orthorhombic SrBiAs (strontium bismuth arsenide) [Cmcm], (001) face, thickness t = 10.8 Å by optB88-vdW (remark: doubtful: it includes the strain energy of another functional's geometry) => surface energy 0.54 J/m^2
SrLa2 [P-3m1], (10-10) surface, 9.8 Å film by SevenNet-0 (machine-learned potential) => surface energy 0.24 J/m^2
In3Ga2PAs4 [Cm], (010) surface, 6.2 Å film by PBEsol => surface energy 0.65 J/m^2
tetragonal NiTaO₄ (nickel tantalum oxide) [I4₁md], (100) face, thickness t = 9.8 Å by r²SCAN => surface energy 0.91 J/m^2
monoclinic Pd₈CuIn₂ intermetallic [C2/m], (100) face, thickness t = 20.0 Å by N12 (remark: doubtful: it includes the strain energy of another functional's geometry) => surface energy 1.46 J/m^2
tetragonal NiCu₄ intermetallic [I4/mmm], (101) face, thickness t = 5.0 Å by PBEsol => surface energy 2.13 J/m^2
rhombohedral CoPd intermetallic [R3̄m], (0001) face, thickness t = 8.4 Å by LDA (remark: doubtful: it includes the strain energy of another functional's geometry) => surface energy 1.73 J/m^2
orthorhombic Ag₃AsSe₄ [Pmn2₁], (100) face, thickness t = 15.9 Å by PBEsol => surface energy 0.24 J/m^2